We ran PBE+D3 on the (11-20) face of rhombohedral ZnGePAs (#160) (7.8 Å thick film) and found that its ionization energy is 5.01 eV.